Computed values

TiAl2 (space group I41/amd) by r²SCAN => volumetric mass density 3.59 g/cm3, energy above the lowest-energy combination of other phases -20 meV/atom, energy of cohesion 4.43 eV/atom, density of states at the Fermi energy 0.33 per eV per atom; vs experiment: density = 3.512 g/cm³ (X-ray density)